With DFT (PBEsol), we obtain for ScAg2O4 (I41/a) (+1% biaxial strain in the (001) plane) a calculated band gap of 0.0 eV. With r²SCAN+rVV10, we obtain for C4H16Cl6N2Pt (Immm) a V/N of 13 Å^3/atom. With DFT-LDA, we obtain for Zr3AlS (Cmcm) a density of states within about 0.2 eV of the Fermi energy of 0.795 states/eV per atom. With r2SCAN meta-GGA, we obtain for Sc3Ni2Cu (P-3m1) a formation energy of -0.4 eV atom⁻¹. Calculations on CdAl4Sb4Se (R3m) with mTASK yield an effective mass of electrons of 0.23 m_0. With GW (G₀W₀@r²SCAN), we obtain for B2SbAs (Cm) (+1% uniaxial strain along [100]) a calculated smallest direct gap of 1.278 eV. With HSE06+D3(BJ), we obtain for C2H4O2 (Pna21) a calculated smallest direct gap of 7.212 eV. With r2SCAN meta-GGA, we obtain for Pt2In (P63/mmc) a calculated band gap of 0.0 eV. With DFT-LDA, we obtain for Ca2PbCl6 (P-31m) a V/N of 27 Å^3/atom. With r2SCAN meta-GGA, we obtain for CoRuAs (F-43m) (remark: doubtful) a Poisson's ratio (Hill) of 0.392 and a polycrystalline P-wave velocity of 5.327 km s⁻¹. With DFT-LDA, we obtain for IrPdGe (P4/nmm) (+2% biaxial strain in the (100) plane) a calculated band gap of 0.0 eV. With rev-vdW-DF2, we obtain for Se3Te2 (Cc) (+3.6% biaxial strain in the (001) plane) an effective mass of electrons of 0.44 m_0. Calculations on Hf2ReMn3 (R-3m) with DFT (PBEsol) yield a net spin moment of 0.5 μB/atom. Calculations on La3Zn2N3P2 (I4/mmm) with HISS yield a V/N of 17 Å^3/atom. With DFT (PBEsol), we obtain for Zr2Ru3PtSi2Ge (Amm2) (remark: doubtful: the average over energy may be far from the value at the Fermi level itself, and can even change the other way) a density of states within about 0.2 eV of the Fermi energy of 0.598 states/eV per atom. Calculations on Ba3Sb2P (P-62m) with DFT (PBEsol) (remark: doubtful: the gap is so narrow that the bands may be inverted) yield an effective mass of electrons of 0.14 m_0.